[PBE0-D3(BJ)//ωB97X-D3(BJ)] gas-phase dissociative ionization e⁻ + AsH2Et → AsH2 + C2H5⁺ + 2 e⁻ (remark: not checked against measurements): thermochemical threshold energy at 0 K = 10.67 eV
[PBEsol ΔSCF on HSE06 geometries] SiO2 on Si(001) (model 3), Si atom (bonded to 1 H at 1.45 Å, 2 O at 1.64 to 1.65 Å and 1 Si at 2.30 Å; bonded to the added H; 0.5 Å into the amorphous SiO2 from the interface) at a regular Si-Si bond with added 2 H (charge 0; 0.6 Å into the Si from the interface) in a stack (remark: atoms' shifts narrowly missed their lab check; one small model of the interface; atoms move off their sites; a lower structure may be missing; the frozen core made Si's shifts 12% too large in test molecules; includes this model's interface dipole): core-level Si 2p binding-energy shift (relative to the mean line inside the Si without the defect) = 1.77 eV, initial-state part of the Si 2p shift (relative to the mean line inside the Si without the defect) = 0.63 eV, final-state (screening) part of the Si 2p shift (relative to the mean line inside the Si without the defect) = 1.14 eV
[rev-vdW-DF2] gaseous AlC8H18NO, the monomer of Al2(C6H12NO)2(Me)4 (C6H12NO has SMILES CC([O-])=NC(C)(C)C), from the crystal with space group C2: dipole moment = 4.04 D
[a collision-limit estimate on r²SCAN-D4//PBE0-D3(BJ)] gas-phase reaction TeMe(hmds) → TeMe + hmds, hmds: bis(trimethylsilyl)amido (remark: not checked against measurements; spin-orbit coupling is treated only roughly): log10 of an upper bound on the high-pressure rate constant in s⁻¹ (200 °C) = -3.7, log10 of an upper bound on the high-pressure rate constant in s⁻¹ (300 °C) = 0.4, log10 of an upper bound on the high-pressure rate constant in s⁻¹ (400 °C) = 3.2
[PBE0-D3(BJ)//ωB97X-D3(BJ)] the product complex of the gas-phase ligand exchange Ta(CH3)3Cl2 + AlH3 → TaH(CH3)2Cl2 + AlH2(CH3), singlet (remark: not checked against measurements): enthalpy at 298 K relative to the separated reactants = -122.8 kJ/mol
[scalar-relativistic CCSD(T)] isolated neutral Co–Cs atom pair, pair energy minus the sum of the isolated-atom energies, lowest state found (remark: not checked against measurements): interaction energy (1 Å apart) = 153.9 eV, interaction energy (1.1 Å apart) = 95.41 eV, interaction energy (1.2 Å apart) = 60.09 eV, interaction energy (1.3 Å apart) = 38.16 eV, interaction energy (1.4 Å apart) = 24.27 eV, interaction energy (1.5 Å apart) = 15.37 eV
[optB88-vdW//rev-vdW-DF2] Ir(CH₂CHCHCH₂)* → Ir(CH₂CHCCH₂)* + H* on Ir(111) (remark: the same calculation in rev-vdW-DF2 missed its lab check): activation barrier from the adsorbed reactant = 1.00 eV
[PBEsol] cubic cobalt monosilicide (P2₁3), random distribution of P on the Si sublattice, 12.0 defects per 100 lattice sites, i.e. 24% of the Si sublattice: shortest distance from P to the nearest P = 2.73 Å, shortest distance from P to the nearest Si = 2.66 Å, shortest distance from P to the nearest Co = 2.22 Å, shortest distance from Si to the nearest Si = 2.63 Å, shortest distance from Si to the nearest Co = 2.27 Å, shortest distance from Co to the nearest Co = 2.58 Å
[binary-encounter-Bethe (BEB) theory on Hartree-Fock orbitals with an ωB97M-V threshold] gaseous NiCl2(NHMe2), name: dichloro(dimethylamine)nickel (remark: not checked against measurements; its ionization threshold is unsure; Hartree-Fock's electronic state may differ from DFT's): electron-impact ionization rate coefficient (Maxwellian electrons, kT = 2 eV) = 3.1e-16 m³/s, electron-impact ionization rate coefficient (Maxwellian electrons, kT = 3 eV) = 2.8e-15 m³/s, electron-impact ionization rate coefficient (Maxwellian electrons, kT = 5 eV) = 2e-14 m³/s, electron-impact ionization rate coefficient (Maxwellian electrons, kT = 10 eV) = 1.1e-13 m³/s
[ωB97X-D3(BJ)] gaseous GeH(NMe2)2, name: bis(dimethylamido)hydridogermanium: lowest Hirshfeld spin population on one dimethylamido ligand = 0.14, highest Hirshfeld spin population on one dimethylamido ligand = 0.21
[ωB97X-D3(BJ)] gas-phase reaction Al(CH3CH(CH3)O)(CH3)2 + Si(NH2)4 → Al(CH3CH(CH3)O)(CH3)(NH2) + Si(CH3)(NH2)3, second reactant: a molecular model of an amino group; surface modeled: silicon nitride: Al-N distance (new bond in the first product) = 1.78 Å, Al-N Mayer bond order (new bond in the first product) = 1.18, Hirshfeld charge on the Al in the first product = 0.60 e, Si-C distance (new bond in the second product) = 1.87 Å, Si-C Mayer bond order (new bond in the second product) = 1.12, Hirshfeld charge on the Si in the second product = 0.45 e
[r²SCAN + spin-orbit coupling + Boltzmann transport with a constant mean free path] hexagonal Mg₃Au (P6₃/mmc), r2SCAN lattice parameters and atomic positions (remark: the same calculation in r2SCAN missed its lab check): ordinary weak-field Hall coefficient at 295 K (negative if electron-like) (field along a) = 3.08 ×10⁻¹⁰ m³/C, ordinary weak-field Hall coefficient at 295 K (negative if electron-like) (field along c) = 1.74 ×10⁻¹⁰ m³/C, ordinary weak-field Hall coefficient at 295 K (negative if electron-like) (averaged over directions) = 2.63 ×10⁻¹⁰ m³/C